Computed values

r²SCAN run on La8SiGe5 in I-4, neutral La interstitial, 28-atom cell finished: largest displacement of a host atom = 0.394 Å